Computed values

Task: estimate the r²SCAN result for the (121) facet of MnAu4 (I4/m) (remark: on (121), O next to Mn, H to Au).
Answer: Ea(H2O* dissociation, r2SCAN) 1.19 eV, activation barrier Ea for dissociative adsorption of H2O(g) calculated with the r2SCAN functional 0.52 eV, adsorption energy ΔE_ads of H2O dissociated into neighboring fragments, calculated with r2SCAN 0.21 eV and r2SCAN TS energy for H2O dissociation relative to the gas-phase molecule and clean surface 0.517 eV

Task: estimate the r2SCAN+rVV10 result for the (211) surface of BeAl2O4 (Pnma) (remark: may be polar).
Answer: E_surf 2.5 J/m2

Task: estimate the HSE06 result for Y2Ge2O7 (yttrium pyrogermanate) (P21/c).
Answer: calculated band gap 5.7 eV

Task: estimate the r2SCAN+rVV10 result for the (010) facet of orthorhombic barium orthosilicate.
Answer: E_surf 1.0 J/m2